compound, symmetry, case, functional, remark, result
bare (111) face of copper, -, "tricarbonyl(trimethylenemethane)ruthenium adsorbed on a full inhibitor layer of pivalic acid (bound by tBuCOOH → C5H9O2* + ½ H2; 3.4 per nm²), less one molecule per cell,, 1.48 nm² cell, gas at 10 Pa", transition-state theory on optB88-vdW//r2SCAN+rVV10, "not checked against measurements; the inhibitors move aside, over an unknown barrier; with estimated vibrations", "log10(θ) at adsorption-desorption equilibrium for the intact molecule, 250 °C, reactions ignored -8.5"
reaction Ta(N(CH3)2)2(NH)* → Ta(N(CH3)2)2N* + H* on N-terminated ε-TaN(10-11), -, -, optB88-vdW//rev-vdW-DF2, the same calculation in rev-vdW-DF2 missed its lab check, energy barrier for the surface reaction from the adsorbed initial state 0.93 eV
cubic germanium, "Fd-3m, no. 227", "interstitial hydrogen at a coherent (111) twin boundary, charge +1, relative to its lowest site in the bulk", r2SCAN (VASP), not checked against measurements, "site energy ΔE for 2-fold Ge coordination, 0.0 Å from the central plane of the planar defect -0.097 eV; site energy ΔE for 1-fold Ge coordination, 0.3 Å from the central plane of the planar defect 0.508 eV; site energy ΔE for 2-fold Ge coordination, 1.7 Å from the central plane of the planar defect -0.025 eV; site energy ΔE for 2-fold Ge coordination, 3.3 Å from the central plane of the planar defect 0.013 eV; site energy ΔE for 2-fold Ge coordination, 5.0 Å from the central plane of the planar defect 0.001 eV; site energy ΔE for 1-fold Ge coordination, 7.1 Å from the central plane of the planar defect 0.804 eV"
Si-doped polar orthorhombic Hf0.5Zr0.5O2 (Pca2₁) with Si on 6.25% of cation sites, -, "stress-free, one quasi-random Hf15Zr15Si2O64 cell, uniform polarization reversal with oxygen crossing the cation planes, through Pbcm", LDA, the same calculation in r2SCAN+rVV10 missed its lab check; real films switch at far lower fields, "intrinsic coercive field from the maximum slope of the switching path, forward 19.1 MV/cm; intrinsic coercive field for backward switching, from the steepest slope of the energy path 19.4 MV/cm"